Computed values

Within r2SCAN, Mg2PtSe4 [Imma] (no spin) is found to have a volumetric mass density of 5.72 g/cc, a cohesive energy Ec of 3.64 eV atom⁻¹ and a DOS(EF) of 0.052 per eV per atom.
Within PBE, Li4MgBi2 [I212121, orthorhombic] is found to have a volumetric mass density of 4.96 g/cc, a formation energy with respect to competing phases of 11 meV atom⁻¹ and a cohesive energy Ec of 2.34 eV atom⁻¹.
Within r2SCAN, BaCa2 [I4/mmm, tetragonal] is found to have a volumetric mass density of 2.37 g/cc.
Within r2SCAN, BeP2O6 [I-42d] is found to have a volumetric mass density of 2.53 g/cc, a formation energy with respect to competing phases of -100 meV atom⁻¹ and a cohesive energy Ec of 5.57 eV atom⁻¹.